Compound; Space group; System; Functional; Remark; Effective mass of electrons [m0]
triclinic C₁₀H₁₈Br₂N₄Te₂Sn; P1̄, triclinic; -; HSE06+D3(BJ); doubtful; 1.53
orthorhombic Ag₃AsS₄; Pmn2₁, orthorhombic; +1% biaxial strain in the (100) plane; r2SCAN meta-GGA; -; 0.17
Zn4O3S; I-42m; -0.8% uniaxial strain along [110]; DFT (PBEsol); -; 0.12
monoclinic C₂₀H₁₄S₂; P2₁/c, monoclinic; -; TASK; -; 3.73